DFT results

Q: What does optB88-vdW//r²SCAN+rVV10 give for tricarbonyl(trimethylenemethane)ruthenium adsorbed on a full inhibitor layer of (dimethylamino)trimethylsilane (bound by SiMe3(NMe2) + H* → SiC3H9* + C2H7N; 2.8 per nm²), less one molecule per cell, on Cu₂O(100) with bridging OH at an areal density of 5.6/nm², standing in for copper's native oxide (surface cell area 1.43 nm²) (remark: not checked against measurements)?
A: The energy of molecular adsorption, with negative values meaning bound is -0.90 eV.

Q: What does optB88-vdW//r²SCAN+rVV10 give for bis(ethylcyclopentadienyl)ruthenium adsorbed on a full inhibitor layer of pivalic acid (bound by tBuCOOH + NH2* → C5H9O2* + NH3; 3.4 per nm²), less one molecule per cell, on amorphous Si₃N₄, surface groups: 4.3 NH₂/nm² + 4.3 NH/nm² (surface cell area 1.16 nm²) (remark: not checked against measurements; one patch of a glass that a learned potential made; the slab has a lower form)?
A: The energy of molecular adsorption, with negative values meaning bound is -1.11 eV.

Task: estimate the optB88-vdW//r²SCAN+rVV10 result for MoO2Cl2 adsorbed on a full inhibitor layer of butanal (bound by butanal → C4H7O* + ½ H2; 5.9 per nm²), less one molecule per cell, on bare Mo(110) (1.54 nm² cell) (remark: not checked against measurements; the adsorbed precursor is ionized, so this holds only at about one per cell).
Answer: energy of molecular adsorption, with negative values meaning bound -0.85 eV

Task: estimate the RPBE//r²SCAN+rVV10 result for H2O adsorbed on a full inhibitor layer of trimethoxy(propyl)silane (bound by Si(nPr)(OMe)3 → SiC6H15O3* + ½ H2; 1.9 per nm²) on Ru (0001), bare (surface cell area 1.57 nm²) (remark: r2SCAN+rVV10 missed its lab check on layers' densities and losses).
Answer: energy of molecular adsorption, with negative values meaning bound 0.53 eV

Task: estimate the rev-vdW-DF2//r²SCAN+rVV10 result for HfCl4 adsorbed on a full inhibitor layer of methanesulfonic acid (bound by MeSO3H → CH3SO3* + ½ H2; 6.1 per nm²), less one molecule per cell, on bare W(110) (1.48 nm² cell) (remark: not checked against measurements).
Answer: energy of molecular adsorption, with negative values meaning bound -1.08 eV

Task: estimate the ωB97M-V//r²SCAN+rVV10 result for MoO2Cl2 adsorbed on a full inhibitor layer of butyl(dimethylamino)dimethylsilane (bound by SiMe2(nBu)(NMe2) + H* → SiC6H15* + C2H7N; 2.7 per nm²) on amorphous Al2O3 with 7.2 OH per nm² (1.11 nm² cell) (remark: not checked against measurements; one patch of a glass that a learned potential made; the slab has a lower form).
Answer: energy of molecular adsorption, with negative values meaning bound -0.50 eV

Q: What does ωB97M-V//r²SCAN+rVV10 give for trimethylaluminium adsorbed on a full inhibitor layer of bis(dimethylamino)dimethylsilane (bound by SiMe2(NMe2)2 + H* → SiC4H12N* + C2H7N; 2.1 per nm²) on a-SiO₂ (4.1 OH/nm²) (surface cell area 1.45 nm²) (remark: not checked against measurements; one patch of a glass that a learned potential made; the slab has a lower form)?
A: The energy of molecular adsorption, with negative values meaning bound is -1.30 eV.

Q: What does optB88-vdW//r²SCAN+rVV10 give for tetrakis(ethylmethylamido)hafnium adsorbed on a full inhibitor layer of (dimethylamino)trimethylsilane (bound by SiMe3(NMe2) + H* → SiC3H9* + C2H7N; 2.5 per nm²) on a-HfO₂ (6.7 OH/nm²) (surface cell area 1.19 nm²) (remark: not checked against measurements; one patch of a glass that a learned potential made)?
A: The energy of molecular adsorption, with negative values meaning bound is -1.31 eV.

Task: estimate the rev-vdW-DF2//r²SCAN+rVV10 result for methanesulfonic acid adsorbed on Cu (111), bare (surface cell area 0.88 nm²) (remark: this method missed its lab check on desorption).
Answer: energy of molecular adsorption, with negative values meaning bound -0.50 eV

Task: estimate the r²SCAN+rVV10 result for bis(ethylcyclopentadienyl)ruthenium adsorbed on a full inhibitor layer of acetic acid (bound by AcOH → C2H3O2* + ½ H2; 5.6 per nm²) on clean (100) surface of TiN (surface cell area 1.78 nm²) (remark: not checked against measurements).
Answer: energy of molecular adsorption, with negative values meaning bound -0.62 eV